Simulation summary

crystal  space group  method  theoretical direct band gap [eV]  theoretical fundamental gap including spin–orbit effects [eV]  calculated density [g/cc]  energy relative to competing phases [meV per atom]
Mg2SeS  R-3m  hybrid DFT (HSE06)  3.72  2.75  3.50  21